Calculated properties

amorphous HfO2 with 6.7 OH per nm², reaction [C3H3N2]H* + HfCl4 → [C3H3N2]HfCl3* + HCl at a full inhibitor layer of imidazole (bound by imidazole + OH* → C3H3N2* + H2O; 3.3 per nm²), 1.19 nm² cell, gas at 10 Pa
functional: transition-state theory on r2SCAN+rVV10
remark: not checked against measurements; an unconfirmed saddle; one patch of a glass that a learned potential made; with estimated vibrations
decadic logarithm of the rate coefficient in s⁻¹ for reaction out of the adsorbed state at 250 °C: -7.0